Simulation summary

Compound	Symmetry	Method	Result
monoclinic SrSiS3	P2_1/c, No. 14	r2SCAN+rVV10	calculated density 2.62 g cm⁻³; energy relative to competing phases 86 meV atom⁻¹; E_coh per atom 4.63 eV per atom
tetragonal PbNiBr6	P4_2/m, No. 84	r2SCAN+rVV10	net magnetization 0.00 Bohr magnetons per atom
trigonal ZnBe2N2	P-3m1, No. 164	PBEsol	calculated energy gap 0.73 eV
monoclinic CaMnPd2O6	C2/m, No. 12	r2SCAN+U	net magnetization 0.00 Bohr magnetons per atom
NaB2CN	Pbcm	HSE06	calculated energy gap 1.61 eV
orthorhombic SrCoO2	Pnma, No. 62	r2SCAN+U	site magnetic moment (max.) 2.41 μ_B; J_s 0.00 T; energy by which FM order is favored over the best competing order -75 meV per magnetic atom
K2Ti5O8N2	C2/m	r2SCAN+rVV10	V/N 12.1 Å³ per atom
TlTaN2	R-3m	HSE06+D3	calculated minimum direct band gap 0.54 eV; calculated density 12.32 g cm⁻³; energy relative to competing phases 286 meV atom⁻¹